Computed values

A surface Hf atom (bonded to 5 O and N, and to O of the adsorbate; 1.3 Å below the adsorbate-free surface's top heavy atom) beside intact adsorbed RuO4 on aminated m-HfO₂(001) surface with bridging NH₂ and bridging OH coverages of 3.8 and 3.8 nm⁻², respectively (adsorption density 0.95 nm⁻²) was studied in r²SCAN ΔSCF on r²SCAN+rVV10 geometries (remark: its lab check passed, but had no case like this; the surface is metastable, as it has a lower form; its calibration, in a metal, may not carry over; less sure for a transition metal in a compound), where its Hf 4f7/2 binding energy (referenced to the vacuum level of the adsorbate-free surface, calibrated to one measured line) equals 20.62 eV.